At the r2SCAN+U+rVV10 level, V₂NaCl₈ [C2/m] shows a magnetisation of 0.11 T and a spin polarisation at Fermi level of 100 %.
At the r2SCAN+rVV10 level, Ba3Ce2PaP6 [C2/m] shows a magnetisation of 0.034 T and a spin polarisation at Fermi level of 100 %.
According to r2SCAN+rVV10, NpOF₃ [C2/m] has a magnetisation of 0.31 T.
According to r2SCAN+rVV10, RuBrCl₂ [Ama2] has a magnetisation of 0.044 T and a spin polarisation at Fermi level of -60 %.
According to r2SCAN+U, RhGaCuO₄ [P4₁22] has a magnetisation of 0.16 T.
At the r²SCAN level, GdPb₂SbO₆ [C2/m] shows a magnetisation of 0.56 T.
At the r2SCAN+U level, UTlKBr₆ [P3̄1c] shows a magnetisation of 0.064 T.
According to r2SCAN+U, CrSrLiF₆ [P312] has a magnetisation of 0.29 T.
According to r²SCAN, K₅PoO₆ [C2/m] has a magnetisation of 0.054 T and a spin polarisation at Fermi level of -100 %.
At the r²SCAN level, Y₂La₇ [P3̄1m] shows a magnetisation of 0.087 T and a spin polarisation at Fermi level of 9 %.
According to r²SCAN, RbO₂ [Immm] has a magnetisation of 0.20 T.
At the r²SCAN level, Cr2Se3 [P-1] shows a magnetisation of 0.69 T and a spin polarisation at Fermi level of 100 %.
At the r²SCAN level, Co₄FeSc [F4̄3m] shows a magnetisation of 1.37 T and a spin polarisation at Fermi level of -75 %.
At the r²SCAN level, PtIr₂Cr [P4/mmm] shows a magnetisation of 0.40 T and a spin polarisation at Fermi level of 53 %.
At the r2SCAN+U level, PuMnBa₂O₆ [Fm3̄m] shows a magnetisation of 0.56 T.
At the r²SCAN level, HfCr₂MgS₆ [R3] shows a magnetisation of 0.37 T.
According to r2SCAN+rVV10, AmTlBr₃ [Cmcm] has a magnetisation of 0.48 T.
At the r²SCAN level, La3PtGe3 [C2/m] shows a magnetisation of 0.057 T and a spin polarisation at Fermi level of -22 %.
According to r2SCAN+U+rVV10, CrSiF₆·4H₂O [P2₁/c] has a magnetisation of 0.26 T.
At the r²SCAN level, Co₄ZrGe₂ [P4₂/mnm] shows a magnetisation of 0.79 T and a spin polarisation at Fermi level of -26 %.
According to r2SCAN+U, CrIn₂F₈ [C2/m] has a magnetisation of 0.32 T.
At the r²SCAN level, ZrSc₂YO [P4/mmm] shows a magnetisation of 0.12 T and a spin polarisation at Fermi level of -7 %.
According to r2SCAN+U, LiFe₄P₄O₁₆ [C2] has a magnetisation of 0.044 T.
According to r²SCAN, Ga₂RhMn [P4/mmm] has a magnetisation of 0.59 T and a spin polarisation at Fermi level of -29 %.